Compound & Space group & Method & Result & expt. \\
\hline
silver aluminum tin sulfide AgAlSnS$_4$ & No. 74 & r2SCAN meta-GGA & density 4.39 g cm⁻³; energy above the lowest-energy combination of other phases 17 meV atom⁻¹; E$_{coh}$ 3.79 eV per atom & - \\
ordered Ga$_{0.5}$Al$_{0.5}$N & No. 156 & r2SCAN meta-GGA & density 4.75 g cm⁻³; energy above the lowest-energy combination of other phases 8 meV atom⁻¹; E$_{coh}$ 5.14 eV per atom & - \\
Mg2Pt2Zn & I4/mmm & r2SCAN meta-GGA & density 10.57 g cm⁻³; energy above the lowest-energy combination of other phases 140 meV atom⁻¹; E$_{coh}$ 3.89 eV per atom; N(E$_F$) 0.29 per eV per atom & - \\
SiTeS & No. 14 & r²SCAN+D4 & density 3.52 g cm⁻³; energy above the lowest-energy combination of other phases 25 meV atom⁻¹ & - \\
Cu$_2$Te (copper(I) telluride) & No. 14 & r2SCAN meta-GGA & density 7.13 g cm⁻³; E$_{coh}$ 3.42 eV per atom; N(E$_F$) 0.101 per eV per atom & Cu2Te (hexagonal, P6/mmm): density 7.34 g/cm³; Cu2Te (phase not stated): cohesive energy 3.18 eV per atom (heats of formation) \\
Sr$_2$AlSbO$_6$ & No. 63 & r2SCAN meta-GGA & density 5.91 g cm⁻³; E$_{coh}$ 5.43 eV per atom & - \\
mercury manganese sulfide HgMnS$_2$ & No. 160 & r2SCAN meta-GGA & density 5.61 g cm⁻³; energy above the lowest-energy combination of other phases 36 meV atom⁻¹; E$_{coh}$ 3.04 eV per atom & - \\
half-Heusler YPdBi & F-43m & DFT (PBE) & density 8.81 g cm⁻³; energy above the lowest-energy combination of other phases -140 meV atom⁻¹; E$_{coh}$ 4.43 eV per atom; N(E$_F$) 0.015 per eV per atom & - \\
Al$_2$Si$_4$O$_{11}$ & No. 12 & DFT (PBE) & density 2.25 g cm⁻³; energy above the lowest-energy combination of other phases 28 meV atom⁻¹; E$_{coh}$ 6.32 eV per atom & - \\
UB$_2$C & No. 51 & r2SCAN meta-GGA & density 10.21 g cm⁻³; energy above the lowest-energy combination of other phases -6 meV atom⁻¹; E$_{coh}$ 6.86 eV per atom; N(E$_F$) 0.43 per eV per atom & - \\
lanthanum ruthenium silicide LaRu$_2$Si$_2$ & No. 139 & r2SCAN meta-GGA & density 7.38 g cm⁻³; energy above the lowest-energy combination of other phases -106 meV atom⁻¹; E$_{coh}$ 6.12 eV per atom; N(E$_F$) 0.37 per eV per atom & - \\
silver indium telluride AgIn$_2$Te$_4$ & No. 82 & r²SCAN+rVV10 & density 6.02 g cm⁻³; energy above the lowest-energy combination of other phases 64 meV atom⁻¹; E$_{coh}$ 2.92 eV per atom; N(E$_F$) 0.62 per eV per atom & - \\